First-principles data

Q: What does HSE06+D3(BJ) give for C6Cl4S4 [P21/c] (+1.2% uniaxial strain along [001])?
A: The volume per atom is 20.0 A^3/atom.

Q: What does MACE-MPA-0+D3(BJ) (machine-learned potential) give for Hf₂TiS₄Se₂ [Cm] (+1% biaxial strain in the (001) plane)?
A: The volume per atom is 21.8 A^3/atom.

Q: What does DFT-PBEsol give for Hf₁₀Ga₆N [P3̄1m]?
A: The volume per atom is 17.7 A^3/atom.

Q: What does PET-MAD-S 1.6 (machine-learned potential) give for Y₈C₂BiPb₃ [Amm2] (+1.6% biaxial strain in the (001) plane)?
A: The volume per atom is 27.2 A^3/atom.